Computed values

a-SiO2 with an OH site density of 4.1 sites/nm², reaction O-H* + Hf(MeCp)2Me(OMe) → O-Hf(MeCp)2Me* + MeOH (Hf(MeCp)2Me(OMe) = methoxo(methyl)bis(methylcyclopentadienyl)hafnium) at a full inhibitor layer of (dimethylamino)trimethylsilane (bound by SiMe3(NMe2) + H* → SiC3H9* + C2H7N; 2.8 per nm²), less one molecule per cell,, 1.45 nm² cell, gas at 10 Pa by transition-state theory on rev-vdW-DF2//r2SCAN+rVV10 (remark: not checked against measurements; an unconfirmed saddle; one patch of a glass that a learned potential made; the slab has a lower form; with estimated vibrations) => Arrhenius activation energy at 250 °C, relative to the adsorbed state 0.78 eV, log10 of the first-order rate constant for reaction of the adsorbed species, in s⁻¹, at 250 °C 3.3, log10 of the backward rate constant (s⁻¹) at 250 °C 12.4, log10 γ (γ = reaction probability per collision) at 250 °C -8.6